First-principles data

the aqueous cleavage of the Si-O bond of Si(NH2)3-OSiH3 (a cluster model of silicon oxynitride) by HF, 3 further explicit waters, etchant at 1 mol/L, associative path by DLPNO-CCSD(T)/CBS//B3LYP-D4 plus ωB97M-V/SMD solvation (remark: this method missed its lab check) -> Gibbs energy change ΔG for forming the prereaction complex from the separated reactants at 25 °C 11.1 kJ mol⁻¹, relative Gibbs energy of TS1 (Si-O bond forming and H transfer, 25 °C, separated reactants taken as zero) 38.5 kJ mol⁻¹, Gibbs free energy at 25 °C of adduct intermediate Int1 referenced to the infinitely separated reactants -4.8 kJ mol⁻¹, free energy at 25 °C of the second activated complex (2 hydrogen transfers) relative to the sum of the individual reactant free energies 1.9 kJ mol⁻¹, Gibbs free energy of the second intermediate (adduct) relative to the separated reactants at 25 °C -55.5 kJ mol⁻¹, Gibbs energy ΔG of transition state 3 (silicon–fluorine bond formation) at 25 °C with respect to the reactants at infinite separation -6.4 kJ mol⁻¹
aqueous etch step in which HF plus H3O⁺ breaks the Ge-O bond of GeH3-OH, 3 further explicit waters, etchant at 1 mol/L, its parts already together, associative path by DLPNO-CCSD(T)/CBS//B3LYP-D4 plus ωB97M-V/SMD solvation (remark: this method missed its lab check) -> Gibbs energy change ΔG for forming the prereaction complex from the separated reactants at 25 °C 13.7 kJ mol⁻¹, relative Gibbs energy of the intermediate adduct (25 °C, separated reactants taken as zero) 11.8 kJ mol⁻¹, Gibbs free energy change ΔG on going from the separated reactants to the second TS (Ge–O scission) at 25 °C 9.7 kJ mol⁻¹, ΔG(separated reactants → product complex) at 25 °C -1.1 kJ mol⁻¹
the aqueous cleavage of the Si-N bond of Si(NHSiH3)2(OH)-NHSiH3 (a cluster model of silicon nitride) by water, 3 further explicit waters, in pure water, direct path with no adduct by DLPNO-CCSD(T)/CBS//B3LYP-D4 plus ωB97M-V/SMD solvation (remark: this method missed its lab check) -> Gibbs energy change ΔG for forming the prereaction complex from the separated reactants at 25 °C 20.3 kJ mol⁻¹, G(TS) − G(separated reactants) for Si–O bond making, Si–N bond breaking and 3 H transfers at 25 °C 111.1 kJ mol⁻¹, ΔG(separated reactants → product complex) at 25 °C -12.5 kJ mol⁻¹
aqueous PO(OH)2-OSi(OH)3 + H3O⁺ reaction (acid hydrolysis of the P–O bond, cluster model of phosphosilicate glass), 3 further explicit waters, etchant at 1 mol/L, associative path by ωB97M-V/SMD//B3LYP-D4 (remark: this method missed its lab check; probably too high, as the hydronium must stay beside the bond) -> Gibbs energy change ΔG for forming the prereaction complex from the separated reactants at 25 °C 12.2 kJ mol⁻¹, relative Gibbs energy of the intermediate adduct (25 °C, separated reactants taken as zero) 110.4 kJ mol⁻¹, ΔG(TS2, P–O cleavage + 2 H transfers) vs. separated reactants at 25 °C 123.3 kJ mol⁻¹, ΔG(separated reactants → product complex) at 25 °C 19.6 kJ mol⁻¹
aqueous cleavage of the Si-O bond of Si(OH)3-OH by F⁻ with NH4⁺, 3 further explicit waters, etchant at 1 mol/L, its parts already together, associative path by ωB97M-V/SMD//B3LYP-D4 (remark: this method missed its lab check) -> Gibbs energy change ΔG for forming the prereaction complex from the separated reactants at 25 °C 11.8 kJ mol⁻¹, Gibbs free energy change at 25 °C from the separated reactants to transition state 1 (Si-F bond-forming step) 42.9 kJ mol⁻¹, relative Gibbs energy of the intermediate adduct (25 °C, separated reactants taken as zero) 24.9 kJ mol⁻¹, free-energy change from the separated reactants to the second transition state (Si–O bond scission accompanied by hydrogen transfer) at 25 °C 50.7 kJ mol⁻¹, ΔG(separated reactants → product complex) at 25 °C 26.7 kJ mol⁻¹
aqueous cleavage of the Si-O bond of Si-OH at a corner of the cage Si4O6, whose other corners bear H (a cluster model of SiO2) by HF with H3O⁺, 3 further explicit waters, etchant at 1 mol/L, its parts already together, associative path by PBE0-D3(BJ)/SMD//B3LYP-D4 (remark: this method missed its lab check) -> Gibbs energy change ΔG for forming the prereaction complex from the separated reactants at 25 °C 28.3 kJ mol⁻¹, Gibbs free energy change at 25 °C from the separated reactants to transition state 1 (Si-F bond-forming step) 51.8 kJ mol⁻¹, Gibbs free energy at 25 °C of adduct intermediate Int1 referenced to the infinitely separated reactants 40.9 kJ mol⁻¹, Gibbs free energy of the second intermediate (adduct) relative to the separated reactants at 25 °C 29.3 kJ mol⁻¹, Gibbs free energy of TS3 (Si-O bond cleavage) relative to the separated reactants at 25 °C 39.6 kJ mol⁻¹, ΔG(separated reactants → product complex) at 25 °C 23.3 kJ mol⁻¹
the aqueous cleavage of the Sn-O bond of Sn(OH)3-OSn(OH)2CH3 (a cluster model of a tin-oxo resist) by OH⁻, 3 further explicit waters, etchant at 1 mol/L, hydrolysis by ωB97M-V/SMD//B3LYP-D4 (remark: this method missed its lab check; includes the metal's uptake of water; the metal may hold too few waters; forms with a further bridge, which can be much lower, were left out) -> Gibbs energy change ΔG for forming the prereaction complex from the separated reactants at 25 °C -80.1 kJ mol⁻¹, transition-state Gibbs energy with respect to the separated reactants (Sn–O scission, 25 °C) -52.7 kJ mol⁻¹, ΔG(separated reactants → product complex) at 25 °C -64.3 kJ mol⁻¹
attack by HF(aq) on the SiON model cluster Si(NH2)(OH)2-OSiH3 with rupture of the Si–O bond, 3 further explicit waters, etchant at 1 mol/L, associative path by PBE0-D3(BJ)/SMD//B3LYP-D4 (remark: this method missed its lab check) -> Gibbs energy change ΔG for forming the prereaction complex from the separated reactants at 25 °C -2.6 kJ mol⁻¹, Gibbs free energy change at 25 °C from the separated reactants to transition state 1 (Si-F bond-forming step) 14.9 kJ mol⁻¹, Gibbs free energy at 25 °C of adduct intermediate Int1 referenced to the infinitely separated reactants -39.9 kJ mol⁻¹, G(TS2) − ΣG(isolated reactants) for the Si–O bond-forming step at 25 °C 10.3 kJ mol⁻¹, Gibbs free energy of the second intermediate (adduct) relative to the separated reactants at 25 °C 4.8 kJ mol⁻¹, free energy of the third transition state (3 hydrogen transfers) relative to the isolated reactants at 25 °C 33.9 kJ mol⁻¹
the aqueous cleavage of the Si-O bond of Si(OH)-O at a corner of the cage Si4O6, whose other corners bear H (a cluster model of SiO2) by water, 3 further explicit waters, in pure water, associative path by LC-ωPBE-D3(BJ)/SMD//B3LYP-D4 (remark: this method missed its lab check) -> Gibbs energy change ΔG for forming the prereaction complex from the separated reactants at 25 °C 15.0 kJ mol⁻¹, Gibbs free energy change at 25 °C from the separated reactants to transition state 1 (Si-O bond-forming step) 40.6 kJ mol⁻¹, Gibbs free energy at 25 °C of adduct intermediate Int1 referenced to the infinitely separated reactants 24.5 kJ mol⁻¹, Gibbs free energy of the second intermediate (adduct) relative to the separated reactants at 25 °C 44.0 kJ mol⁻¹, ΔG(isolated reactants → TS3) at 25 °C with Si-O bond breaking and H transfer in TS3 61.4 kJ mol⁻¹, ΔG(separated reactants → product complex) at 25 °C -57.2 kJ mol⁻¹
splitting of the Ge-H bond of the SiGe model compound Ge(SiH3)2F-H by the F⁻ anion in water, 3 further explicit waters, etchant at 1 mol/L, associative path by r²SCAN-D4/SMD//B3LYP-D4 (remark: this method missed its lab check) -> Gibbs energy change ΔG for forming the prereaction complex from the separated reactants at 25 °C 26.9 kJ mol⁻¹, G(TS1) − ΣG(isolated reactants) at 25 °C (Ge–O bond formation and 2 H transfers) 50.9 kJ mol⁻¹, relative Gibbs energy of the intermediate adduct (25 °C, separated reactants taken as zero) 34.2 kJ mol⁻¹, Gibbs energy of the second transition state relative to the separated reactants (Ge-F forms, Ge-H breaks and 2 H transfers, 25 °C) 126.4 kJ/mol, ΔG(separated reactants → product complex) at 25 °C -2.3 kJ mol⁻¹
Ge–Ge bond scission by NH2O⁻ in water for the germanium model cluster GeH2(GeH3)–GeH3, 3 further explicit waters, etchant at 1 mol/L, direct path with no adduct by PBE0-D3(BJ)/SMD//B3LYP-D4 (remark: this method missed its lab check) -> Gibbs energy change ΔG for forming the prereaction complex from the separated reactants at 25 °C 17.3 kJ mol⁻¹, Gibbs free energy change from the separated reactants to the bond-cleaved intermediate bearing a new group on the central atom at 25 °C 81.3 kJ mol⁻¹, G_rel of the 2nd TS (H transfer, 25 °C, reference: reactants at infinite separation) 122.0 kJ mol⁻¹, ΔG(separated reactants → product complex) at 25 °C 51.6 kJ mol⁻¹
aqueous cleavage of the Si-Si bond of Si(BH3⁻)(SiH3)(OH)-SiH3 (a cluster model of silicon with boron) by F⁻, 3 further explicit waters, etchant at 1 mol/L, direct path with no adduct by LC-ωPBE-D3(BJ)/SMD//B3LYP-D4 (remark: this method missed its lab check; continuum solvation is poor at so high a charge) -> Gibbs energy change ΔG for forming the prereaction complex from the separated reactants at 25 °C 28.0 kJ mol⁻¹, Gibbs free energy change from the isolated reactants to the first transition state, where the silicon–fluorine bond forms and the silicon–silicon bond breaks, at 25 °C 104.4 kJ mol⁻¹, Gibbs free energy change from the separated reactants to the bond-cleaved intermediate bearing a new group on the central atom at 25 °C 74.8 kJ mol⁻¹, G_rel of the 2nd TS (H transfer, 25 °C, reference: reactants at infinite separation) 80.3 kJ mol⁻¹, ΔG(separated reactants → product complex) at 25 °C -24.5 kJ mol⁻¹
hydrolysis of the Si–N bond in the silicon nitride cluster model Si(OH)3-NH2 by water in aqueous solution, 2 further explicit waters, in pure water, associative path by LC-ωPBE-D3(BJ)/SMD//B3LYP-D4 (remark: this method missed its lab check) -> Gibbs energy change ΔG for forming the prereaction complex from the separated reactants at 25 °C 11.9 kJ mol⁻¹, G(TS1) − ΣG(isolated reactants) at 25 °C (Si–O bond formation and 2 H transfers) 54.8 kJ mol⁻¹, relative Gibbs energy of the intermediate adduct (25 °C, separated reactants taken as zero) -5.9 kJ mol⁻¹, Gibbs free energy change ΔG on going from the separated reactants to the second TS (Si–N scission) at 25 °C 10.0 kJ mol⁻¹, ΔG(separated reactants → product complex) at 25 °C -33.7 kJ mol⁻¹
the aqueous cleavage of the Si-Br bond of SiH(SiH3)2-Br (a cluster model of silicon after a halogen's etch) by F⁻, 3 further explicit waters, etchant at 1 mol/L, associative path by ωB97M-V/SMD//B3LYP-D4 (remark: this method missed its lab check) -> Gibbs energy change ΔG for forming the prereaction complex from the separated reactants at 25 °C 29.6 kJ mol⁻¹, relative Gibbs energy of the intermediate adduct (25 °C, separated reactants taken as zero) -44.1 kJ mol⁻¹, ΔG(separated reactants → product complex) at 25 °C -51.3 kJ mol⁻¹
aqueous-phase reaction of F⁻ with SiH2(OH)-SiF3 (Si cluster model) that breaks the Si-Si bond, 3 further explicit waters, etchant at 1 mol/L, associative path by r²SCAN-D4/SMD//B3LYP-D4 (remark: this method missed its lab check) -> Gibbs energy change ΔG for forming the prereaction complex from the separated reactants at 25 °C 8.9 kJ mol⁻¹, Gibbs free energy change at 25 °C from the separated reactants to transition state 1 (Si-F bond-forming step) 23.8 kJ mol⁻¹, Gibbs free energy at 25 °C of adduct intermediate Int1 referenced to the infinitely separated reactants -2.4 kJ mol⁻¹, Gibbs free energy of TS2 (Si–Si bond cleavage) relative to the separated reactants at 25 °C 13.0 kJ mol⁻¹, ΔG(IM2) relative to isolated reactants (bond cleaved, new group on central atom, T = 25 °C) 4.5 kJ mol⁻¹, relative Gibbs energy of IM3 at 25 °C (bond broken, new group bound to the center, separated reactants = 0) 13.3 kJ mol⁻¹
aqueous cleavage of the Si-N bond of SiF3-N(SiH3)2 (a cluster model of silicon nitride) by NH2OH (by its O), 3 further explicit waters, etchant at 1 mol/L, associative path by PBE0-D3(BJ)/SMD//B3LYP-D4 (remark: this method missed its lab check) -> Gibbs energy change ΔG for forming the prereaction complex from the separated reactants at 25 °C 32.4 kJ mol⁻¹, relative Gibbs energy of TS1 (Si-O bond forming and H transfer, 25 °C, separated reactants taken as zero) 44.1 kJ mol⁻¹, Gibbs free energy at 25 °C of adduct intermediate Int1 referenced to the infinitely separated reactants -22.2 kJ mol⁻¹, free energy at 25 °C of the second activated complex (2 hydrogen transfers) relative to the sum of the individual reactant free energies 28.5 kJ mol⁻¹, Gibbs free energy of the second intermediate (adduct) relative to the separated reactants at 25 °C 15.8 kJ mol⁻¹, Gibbs energy ΔG of transition state 3 (silicon–oxygen bond formation) at 25 °C with respect to the reactants at infinite separation 39.8 kJ mol⁻¹
aqueous-phase reaction of HF with Si(SiH3)F2-SiH3 (Si cluster model) that breaks the Si-Si bond, no further explicit waters, etchant at 1 mol/L, direct path with no adduct by PBE0-D3(BJ)/SMD//B3LYP-D4 (remark: this method missed its lab check) -> Gibbs energy change ΔG for forming the prereaction complex from the separated reactants at 25 °C 20.1 kJ mol⁻¹, Gibbs energy of the transition state relative to the separated reactants (Si-F forms, Si-Si breaks and H transfer, 25 °C) 162.2 kJ/mol, ΔG(separated reactants → product complex) at 25 °C -110.2 kJ mol⁻¹
aqueous-phase Si–O bond-breaking reaction between HF and SiH3-OH, 3 further explicit waters, etchant at 1 mol/L, associative path by PBE0-D3(BJ)/SMD//B3LYP-D4 (remark: this method missed its lab check) -> Gibbs energy change ΔG for forming the prereaction complex from the separated reactants at 25 °C 12.4 kJ mol⁻¹, Gibbs free energy at 25 °C of adduct intermediate Int1 referenced to the infinitely separated reactants 49.6 kJ mol⁻¹, Gibbs free energy of the second intermediate (adduct) relative to the separated reactants at 25 °C 11.9 kJ mol⁻¹, ΔG(separated reactants → product complex) at 25 °C 10.7 kJ mol⁻¹
aqueous cleavage of the Si-O bond of Si(OH)3-OPO(OH)2 (a cluster model of phosphosilicate glass) by water (helped by H3PO4), 3 further explicit waters, etchant at 1 mol/L, associative path by PBE0-D3(BJ)/SMD//B3LYP-D4 (remark: this method missed its lab check) -> Gibbs energy change ΔG for forming the prereaction complex from the separated reactants at 25 °C -25.2 kJ mol⁻¹, Gibbs free energy change at 25 °C from the separated reactants to transition state 1 (Si-O bond-forming step) 28.7 kJ mol⁻¹, Gibbs free energy at 25 °C of adduct intermediate Int1 referenced to the infinitely separated reactants 14.5 kJ mol⁻¹, Gibbs free energy of the second intermediate (adduct) relative to the separated reactants at 25 °C 21.5 kJ mol⁻¹, Gibbs free energy of TS3 (Si-O bond cleavage) relative to the separated reactants at 25 °C 25.6 kJ mol⁻¹, ΔG(separated reactants → product complex) at 25 °C -12.2 kJ mol⁻¹
aqueous cleavage of the Si-O bond of Si(OSi(OH)3)2(OH)-OSi(OH)3 (a cluster model of SiO2) by OH⁻, 3 further explicit waters, etchant at 1 mol/L, associative path by LC-ωPBE-D3(BJ)/SMD//B3LYP-D4 (remark: this method missed its lab check) -> Gibbs energy change ΔG for forming the prereaction complex from the separated reactants at 25 °C -43.6 kJ mol⁻¹, Gibbs free energy at 25 °C of adduct intermediate Int1 referenced to the infinitely separated reactants 23.0 kJ mol⁻¹, Gibbs free energy of the second intermediate (adduct) relative to the separated reactants at 25 °C 2.9 kJ mol⁻¹, Gibbs free energy of TS3 (Si-O bond cleavage) relative to the separated reactants at 25 °C 25.4 kJ mol⁻¹, ΔG(separated reactants → product complex) at 25 °C -20.3 kJ mol⁻¹
neutral hydrolysis of the Ge–H bond of SiGe in aqueous media (cluster model: Ge(SiH3)2(OH)–H), 3 further explicit waters, in pure water, direct path with no adduct by ωB97M-V/SMD//B3LYP-D4 (remark: this method missed its lab check) -> Gibbs energy change ΔG for forming the prereaction complex from the separated reactants at 25 °C 15.0 kJ mol⁻¹, Gibbs energy of the activated complex minus that of the isolated reactants at 25 °C (Ge–O formation and Ge–H rupture with 2-fold hydrogen transfer) 165.7 kJ mol⁻¹, ΔG(separated reactants → product complex) at 25 °C 3.8 kJ mol⁻¹
the aqueous oxidation of the Si-C bond of Si(OH)3-CH3 (a cluster model of a low-k organosilicate) by H2O2, 3 further explicit waters, etchant at 1 mol/L, multistep oxidation by r²SCAN-D4/SMD//B3LYP-D4 (remark: this method missed its lab check) -> Gibbs energy change ΔG for forming the prereaction complex from the separated reactants at 25 °C 12.2 kJ mol⁻¹, relative Gibbs energy of the intermediate adduct (25 °C, separated reactants taken as zero) 89.4 kJ mol⁻¹, Gibbs energy of the second transition state relative to the separated reactants (C-O forms, Si-C breaks and O-O breaks, 25 °C) 118.5 kJ/mol, ΔG(separated reactants → product complex) at 25 °C -320.5 kJ mol⁻¹
breaking of the Si-Sn bond in a cluster model of SiGeSn, Si(OH)3-SnH3, on reaction with F⁻ in the aqueous phase, 3 further explicit waters, etchant at 1 mol/L, associative path by ωB97M-V/C-PCM//B3LYP-D4 (remark: this method missed its lab check) -> Gibbs energy change ΔG for forming the prereaction complex from the separated reactants at 25 °C 11.2 kJ mol⁻¹, Gibbs free energy change at 25 °C from the separated reactants to transition state 1 (Si-F bond-forming step) 27.6 kJ mol⁻¹, Gibbs free energy at 25 °C of adduct intermediate Int1 referenced to the infinitely separated reactants -0.9 kJ mol⁻¹, ΔG(IM2) relative to isolated reactants (bond cleaved, new group on central atom, T = 25 °C) -46.9 kJ mol⁻¹, ΔG‡ for H transfer via TS3 measured from the separated reactants at 25 °C -4.8 kJ mol⁻¹, ΔG(separated reactants → product complex) at 25 °C -56.0 kJ mol⁻¹
Si-O scission by HOAc (aqueous, SiO2 modeled as the cluster Si(OH)3-OSi(OH)3), 3 further explicit waters, etchant at 1 mol/L, associative path by ωB97M-V/SMD//B3LYP-D4 (remark: this method missed its lab check) -> Gibbs energy change ΔG for forming the prereaction complex from the separated reactants at 25 °C 7.9 kJ mol⁻¹, Gibbs free energy change at 25 °C from the separated reactants to transition state 1 (Si-O bond-forming step) 63.8 kJ mol⁻¹, Gibbs free energy at 25 °C of adduct intermediate Int1 referenced to the infinitely separated reactants 59.2 kJ mol⁻¹, G_rel of the 2nd TS (H transfer, 25 °C, reference: reactants at infinite separation) 69.6 kJ mol⁻¹, Gibbs free energy of the second intermediate (adduct) relative to the separated reactants at 25 °C 67.0 kJ mol⁻¹, Gibbs free energy of TS3 (Si-O bond cleavage) relative to the separated reactants at 25 °C 72.8 kJ mol⁻¹
Si(GeH3)2(OH)-SiH3/F⁻ etch reaction (SiGe cluster model, Si-Si bond breaking, aqueous), 3 further explicit waters, etchant at 1 mol/L, associative path by LC-ωPBE-D3(BJ)/SMD//B3LYP-D4 (remark: this method missed its lab check) -> Gibbs energy change ΔG for forming the prereaction complex from the separated reactants at 25 °C 20.8 kJ mol⁻¹, Gibbs free energy change at 25 °C from the separated reactants to transition state 1 (Si-F bond-forming step) 53.2 kJ mol⁻¹, Gibbs free energy at 25 °C of adduct intermediate Int1 referenced to the infinitely separated reactants 43.4 kJ mol⁻¹, Gibbs free energy of TS2 (Si–Si bond cleavage) relative to the separated reactants at 25 °C 92.1 kJ mol⁻¹, ΔG(IM2) relative to isolated reactants (bond cleaved, new group on central atom, T = 25 °C) 76.6 kJ mol⁻¹, ΔG(separated reactants → product complex) at 25 °C -37.9 kJ mol⁻¹
the aqueous cleavage of the W-O bond of WO2(OH)-OWO2OH (a cluster model of WO3) by OH⁻, no further explicit waters, etchant at 1 mol/L, hydrolysis by PBE0-D3(BJ)/SMD//B3LYP-D4 (remark: this method missed its lab check; includes the metal's uptake of water; the metal may hold too few waters; with so few waters the separated reactants lie too high, so the etchant seems too reactive; forms with a further bridge, which can be much lower, were left out) -> Gibbs energy change ΔG for forming the prereaction complex from the separated reactants at 25 °C -150.2 kJ mol⁻¹, transition-state Gibbs energy with respect to the separated reactants (W–O scission, 25 °C) -127.0 kJ mol⁻¹, ΔG(separated reactants → product complex) at 25 °C -134.4 kJ mol⁻¹
the aqueous cleavage of the Ge-H bond of GeH(GeH3)2-H (a cluster model of germanium) by water (helped by F⁻), 3 further explicit waters, etchant at 1 mol/L, direct path with no adduct by PBE0-D3(BJ)/SMD//B3LYP-D4 (remark: this method missed its lab check) -> Gibbs energy change ΔG for forming the prereaction complex from the separated reactants at 25 °C 25.4 kJ mol⁻¹, free energy barrier measured from the isolated reactants at 25 °C for forming Ge–O and breaking Ge–H with H transfer 151.7 kJ mol⁻¹, ΔG(separated reactants → product complex) at 25 °C 35.0 kJ mol⁻¹
aqueous oxidation of the Si-Si bond of Si(SiH3)(SnH3)(OH)-SiH3 (a cluster model of SiGeSn) by HO2⁻, 3 further explicit waters, etchant at 1 mol/L, multistep oxidation by ωB97M-V/C-PCM//B3LYP-D4 (remark: this method missed its lab check) -> Gibbs energy change ΔG for forming the prereaction complex from the separated reactants at 25 °C -21.1 kJ mol⁻¹, Gibbs free energy change at 25 °C from the separated reactants to transition state 1 (Si-O bond-forming step) 29.4 kJ mol⁻¹, relative Gibbs energy of the intermediate (bond unbroken, 25 °C, separated reactants = 0) 2.0 kJ mol⁻¹, ΔG(TS2) vs. separated reactants (Si–O forming, Si–Si and O–O breaking, 3 H transfers, 25 °C) 26.1 kJ mol⁻¹, ΔG(separated reactants → product complex) at 25 °C -535.4 kJ mol⁻¹
aqueous cleavage of the Si-Ge bond of Si(OSiH3)(GeH3)2-GeH3 (a cluster model of SiGe under its native oxide) by HF, 3 further explicit waters, etchant at 1 mol/L, associative path by LC-ωPBE-D3(BJ)/SMD//B3LYP-D4 (remark: this method missed its lab check) -> Gibbs energy change ΔG for forming the prereaction complex from the separated reactants at 25 °C 27.2 kJ mol⁻¹, G(TS1) − ΣG(isolated reactants) at 25 °C (Si–F bond formation and 2 H transfers) 65.0 kJ mol⁻¹, relative Gibbs energy of the intermediate adduct (25 °C, separated reactants taken as zero) 64.3 kJ mol⁻¹, free-energy change from the separated reactants to the second transition state (Si–Ge bond scission accompanied by hydrogen transfer) at 25 °C 95.7 kJ mol⁻¹, ΔG(separated reactants → product complex) at 25 °C -47.2 kJ mol⁻¹
the aqueous cleavage of the Si-O bond of Si(OH)2-O in the ring Si(OH)2O(Si(OH)2O)3 (a cluster model of SiO2) by HF2⁻, 3 further explicit waters, etchant at 1 mol/L, associative path by LC-ωPBE-D3(BJ)/SMD//B3LYP-D4 (remark: this method missed its lab check) -> Gibbs energy change ΔG for forming the prereaction complex from the separated reactants at 25 °C -19.4 kJ mol⁻¹, relative Gibbs energy of TS1 (Si-F bond forming and H transfer, 25 °C, separated reactants taken as zero) 32.8 kJ mol⁻¹, Gibbs free energy at 25 °C of adduct intermediate Int1 referenced to the infinitely separated reactants 5.5 kJ mol⁻¹, G_rel of the 2nd TS (H transfer, 25 °C, reference: reactants at infinite separation) 17.8 kJ mol⁻¹, Gibbs free energy of the second intermediate (adduct) relative to the separated reactants at 25 °C 14.8 kJ mol⁻¹, Int3 adduct free energy vs. free reactants (25 °C) 20.1 kJ mol⁻¹
Ge-Si bond oxidation in an aqueous medium with H2SO5 as the oxidizing agent (SiGe represented by a Ge(SiH3)(OH)2-SiH3 cluster), 3 further explicit waters, etchant at 1 mol/L, its parts already together, multistep oxidation by ωB97M-V/C-PCM//B3LYP-D4 (remark: this method missed its lab check) -> Gibbs energy change ΔG for forming the prereaction complex from the separated reactants at 25 °C 4.4 kJ mol⁻¹, relative Gibbs energy of TS1 (Ge-O bond forming and H transfer, 25 °C, separated reactants taken as zero) 32.2 kJ mol⁻¹, relative Gibbs energy of the intermediate adduct (25 °C, separated reactants taken as zero) 4.1 kJ mol⁻¹, ΔG‡ of TS2 measured from the separated reactants at 25 °C (Si–O formation with Ge–Si and O–O scission and H transfer) 93.7 kJ mol⁻¹, ΔG(separated reactants → product complex) at 25 °C -457.9 kJ mol⁻¹
splitting of the silicon–hydrogen bond of Si(GeH3)3–H (a cluster mimicking SiGe) by HF dissolved in water, 3 further explicit waters, etchant at 1 mol/L, associative path by r²SCAN-D4/SMD//B3LYP-D4 (remark: this method missed its lab check) -> Gibbs energy change ΔG for forming the prereaction complex from the separated reactants at 25 °C 28.5 kJ mol⁻¹, relative Gibbs energy of the intermediate adduct (25 °C, separated reactants taken as zero) 81.5 kJ mol⁻¹, relative Gibbs energy of TS2 (Si-H cleavage and H transfer, 25 °C, separated reactants = 0) 73.7 kJ mol⁻¹, ΔG(separated reactants → product complex) at 25 °C -19.8 kJ mol⁻¹